YPt9Al2 (P4/mmm); r2SCAN; resistivity times mean free path along worst axis: 22.6 ×10⁻¹⁶ Ω m²
Ti₄SnP₂S (P6̄m2); r2SCAN; resistivity times mean free path along worst axis: 28.2 ×10⁻¹⁶ Ω m²
LaAu₂Zn₄ (Cmmm); r2SCAN; resistivity times mean free path along worst axis: 25.9 ×10⁻¹⁶ Ω m²
L11 NiCu; r2SCAN; resistivity times mean free path along worst axis: 9.86 ×10⁻¹⁶ Ω m²
PrCuSn (P6₃/mmc); r2SCAN; resistivity times mean free path along worst axis: 73.4 ×10⁻¹⁶ Ω m²
PtAu₂Sn₂Sb₂ (C2/m); r2SCAN; resistivity times mean free path along worst axis: 20.8 ×10⁻¹⁶ Ω m²
Rh₃Ga₂Al₂ (R3̄m); r2SCAN; resistivity times mean free path along worst axis: 18.0 ×10⁻¹⁶ Ω m²
MnNi₆In (P4/mmm); r2SCAN; resistivity times mean free path along worst axis: 11.0 ×10⁻¹⁶ Ω m²; spin polarisation of current: 55 %
LaPt₄Zn₂Al (R3̄m); r2SCAN; resistivity times mean free path along worst axis: 22.0 ×10⁻¹⁶ Ω m²
FeRhSe₂ (P4̄m2); r2SCAN+rVV10; resistivity times mean free path along worst axis: 230 ×10⁻¹⁶ Ω m²
Na₂LiMnAs₂ (Ibam); r2SCAN; resistivity times mean free path along worst axis: 87.1 ×10⁻¹⁶ Ω m²; spin polarisation of current: 100 %
Ti₃Ta₄W₂ (P1̄); r2SCAN; resistivity times mean free path along worst axis: 14.8 ×10⁻¹⁶ Ω m²; spin polarisation of current: 14 %